| Compound | Symmetry | Case | Theory | Remark | Result |
|---|---|---|---|---|---|
| B2 CuZr | - | under uniaxial strain of -0.8% in the [110] direction | MACE-MPA-0 (machine-learned potential) | - | strain energy 0.282 meV/atom; axial stress under uniaxial loading (tensile positive) -0.647 GPa |
| Ge11Si | No. 8 | under biaxial strain of +1% in the (010) plane, other dimensions fixed | PET-OMAD-S (machine-learned potential) | - | strain energy 2.237 meV/atom; direction-averaged in-plane stress σ_ip (positive for tension) 1.551 GPa |
| CoCu5Sn6 | P-3m1 | +2% uniaxial strain along [1-100], other dimensions held | PET-OMat-S (machine-learned potential) | - | strain energy 2.597 meV/atom; axial stress under uniaxial loading (tensile positive) 2.107 GPa |
| CoIn3 | No. 136 | +1.5% (001) biaxial strain | PET-OMAD-S (machine-learned potential) | - | strain energy 3.249 meV/atom; direction-averaged in-plane stress σ_ip (positive for tension) 1.722 GPa |
| PtNiSi2 | P21 | +3% biaxial strain in the (001) plane | PBEsol | doubtful | strain energy 13.62 meV/atom |
| RhCo | P-3m1 | +1% uniaxial strain along [11-20], other dimensions held | SevenNet-0 (machine-learned potential) | - | strain energy 1.271 meV/atom; axial stress under uniaxial loading (tensile positive) 3.139 GPa |
| Ca3Pb | Pm-3m | -1% biaxial strain in the (110) plane | PBEsol | - | strain energy 1.587 meV/atom; direction-averaged in-plane stress σ_ip (positive for tension) -0.764 GPa |
| PbS2 | I4/mcm | +1% biaxial strain in the (100) plane | SCAN | - | strain energy 0.985 meV/atom; direction-averaged in-plane stress σ_ip (positive for tension) 0.678 GPa |
| Ba2TiNbO6 | No. 123 | +2% (001) biaxial strain | PET-OMat-S (machine-learned potential) | - | strain energy 10.12 meV/atom; direction-averaged in-plane stress σ_ip (positive for tension) 5.804 GPa |
| NbSSe | No. 187 | ε = +1.5% along [1-100], all other strain components zero | PBE+D3(BJ) | - | strain energy 1.887 meV/atom; axial stress under uniaxial loading (tensile positive) 2.401 GPa |
| TiTaCo6 | No. 123 | [110], [001] shear strain component = +1.12% | PET-OMat-S (machine-learned potential) | - | strain energy 0.742 meV/atom; shear stress τ 1.792 GPa |
| Fe6CoPt | No. 123 | under uniaxial strain of -3.6% in the [110] direction | SevenNet-l3i5 (machine-learned potential) | - | strain energy 4.644 meV/atom; axial stress under uniaxial loading (tensile positive) -3.580 GPa |